DFT results

Task: estimate the r²SCAN+rVV10 result for NaAuCl$_6$ in #12.
Answer: Bader volume averaged over Na sites 9.1 Å^3, Bader volume averaged over Au sites 21.6 Å^3 and Bader volume averaged over Cl sites 31.1 Å^3

Task: estimate the r2SCAN result for Ti$_5$VPd$_4$ in #123.
Answer: Bader volume averaged over Ti sites 11.1 Å^3, Bader volume averaged over V sites 16.6 Å^3 and Bader volume averaged over Pd sites 20.5 Å^3

Q: What does r2SCAN give for Ag$_3$PdF$_8$ in #21?
A: The Bader volume averaged over Ag sites is 19.7 Å^3, the Bader volume averaged over Pd sites is 10.5 Å^3 and the Bader volume averaged over F sites is 15.0 Å^3.

Q: What does r2SCAN give for Sc$_6$Ru$_5$Cu in #71?
A: The Bader volume averaged over Sc sites is 10.2 Å^3, the Bader volume averaged over Ru sites is 23.2 Å^3 and the Bader volume averaged over Cu sites is 19.0 Å^3.

Task: estimate the r2SCAN result for BiCuZrS$_4$ in #74.
Answer: Bader volume averaged over Bi sites 20.7 Å^3, Bader volume averaged over Cu sites 15.2 Å^3, Bader volume averaged over Zr sites 12.8 Å^3 and Bader volume averaged over S sites 26.9 Å^3

Task: estimate the r²SCAN+rVV10 result for SrRhBi$_2$ in #63.
Answer: Bader volume averaged over Sr sites 21.3 Å^3, Bader volume averaged over Rh sites 23.9 Å^3 and Bader volume averaged over Bi sites 33.9 Å^3

Task: estimate the r2SCAN result for Na$_3$Ce$_2$CrS$_6$ in #12.
Answer: Bader volume averaged over Na sites 9.6 Å^3, Bader volume averaged over Ce sites 20.1 Å^3, Bader volume averaged over Cr sites 10.7 Å^3 and Bader volume averaged over S sites 32.1 Å^3

Q: What does r2SCAN give for ScMgZnAl in F-43m?
A: The Bader volume averaged over Sc sites is 12.7 Å^3, the Bader volume averaged over Mg sites is 6.1 Å^3, the Bader volume averaged over Zn sites is 24.9 Å^3 and the Bader volume averaged over Al sites is 29.3 Å^3.

Task: estimate the r2SCAN result for PdPt$_4$Au$_4$ in #139.
Answer: Bader volume averaged over Pd sites 14.7 Å^3, Bader volume averaged over Pt sites 16.3 Å^3 and Bader volume averaged over Au sites 16.4 Å^3

Q: What does r²SCAN+rVV10 give for Ag$_2$HgSiSe$_3$S in #8?
A: The Bader volume averaged over Ag sites is 22.2 Å^3, the Bader volume averaged over Hg sites is 26.0 Å^3, the Bader volume averaged over Si sites is 8.0 Å^3, the Bader volume averaged over Se sites is 29.5 Å^3 and the Bader volume averaged over S sites is 26.9 Å^3.

Task: estimate the r²SCAN+U result for K2Na2NbW3O12 in Pmm2.
Answer: Bader volume averaged over K sites 15.2 Å^3, Bader volume averaged over Na sites 8.7 Å^3, Bader volume averaged over Nb sites 8.9 Å^3, Bader volume averaged over W sites 9.5 Å^3 and Bader volume averaged over O sites 13.2 Å^3

Q: What does r²SCAN+rVV10 give for Sr$_2$Ge$_2$Se$_5$ in #14?
A: The Bader volume averaged over Sr sites is 19.8 Å^3, the Bader volume averaged over Ge sites is 16.2 Å^3 and the Bader volume averaged over Se sites is 33.3 Å^3.

Q: What does r²SCAN+rVV10 give for C4H6AuClN2 in P-1?
A: The Bader volume averaged over Au sites is 27.4 Å^3, the Bader volume averaged over C sites is 9.8 Å^3, the Bader volume averaged over N sites is 11.9 Å^3, the Bader volume averaged over H sites is 5.9 Å^3 and the Bader volume averaged over Cl sites is 30.4 Å^3.

Q: What does r2SCAN give for TiV3Mo3 in P-1?
A: The Bader volume averaged over Ti sites is 10.4 Å^3, the Bader volume averaged over V sites is 12.4 Å^3 and the Bader volume averaged over Mo sites is 18.4 Å^3.

Task: estimate the r2SCAN result for Sc$_2$Rh$_5$ZnGe$_2$ in #127.
Answer: Bader volume averaged over Sc sites 10.7 Å^3, Bader volume averaged over Rh sites 18.9 Å^3, Bader volume averaged over Zn sites 12.8 Å^3 and Bader volume averaged over Ge sites 13.0 Å^3

Task: estimate the r²SCAN+rVV10 result for C20H20Cl2MnN4O2 in P-1.
Answer: Bader volume averaged over N sites 14.1 Å^3, Bader volume averaged over H sites 5.3 Å^3, Bader volume averaged over Mn sites 10.5 Å^3, Bader volume averaged over C sites 9.9 Å^3, Bader volume averaged over O sites 17.9 Å^3 and Bader volume averaged over Cl sites 33.6 Å^3

Q: What does r²SCAN+rVV10 give for Ba3V2S8 in R-3m?
A: The Bader volume averaged over Ba sites is 26.6 Å^3, the Bader volume averaged over V sites is 9.5 Å^3 and the Bader volume averaged over S sites is 29.6 Å^3.

Q: What does r²SCAN+rVV10 give for Pt$_3$RhTe$_8$ in #166?
A: The Bader volume averaged over Pt sites is 20.5 Å^3, the Bader volume averaged over Rh sites is 17.6 Å^3 and the Bader volume averaged over Te sites is 30.6 Å^3.

Task: estimate the r2SCAN result for LaSc5Ir4 in P4/mmm.
Answer: Bader volume averaged over La sites 34.9 Å^3, Bader volume averaged over Sc sites 11.2 Å^3 and Bader volume averaged over Ir sites 25.5 Å^3

Q: What does r2SCAN give for NdY3S6 in P21/m?
A: The Bader volume averaged over Nd sites is 18.9 Å^3, the Bader volume averaged over Y sites is 14.5 Å^3 and the Bader volume averaged over S sites is 29.3 Å^3.

Q: What does r²SCAN+rVV10 give for Ba$_6$PtP in #12?
A: The Bader volume averaged over Ba sites is 53.8 Å^3, the Bader volume averaged over Pt sites is 47.7 Å^3 and the Bader volume averaged over P sites is 43.8 Å^3.

Q: What does r2SCAN give for Ni12InSn3 in P4/mmm?
A: The Bader volume averaged over Ni sites is 11.9 Å^3, the Bader volume averaged over In sites is 14.1 Å^3 and the Bader volume averaged over Sn sites is 14.8 Å^3.

Task: estimate the r²SCAN+rVV10 result for Sn3Sb4 in P-43m.
Answer: Bader volume averaged over Sn sites 31.0 Å^3 and Bader volume averaged over Sb sites 36.7 Å^3

Q: What does r2SCAN give for ScNb$_2$B$_4$ in #71?
A: The Bader volume averaged over Sc sites is 8.8 Å^3, the Bader volume averaged over Nb sites is 13.3 Å^3 and the Bader volume averaged over B sites is 9.9 Å^3.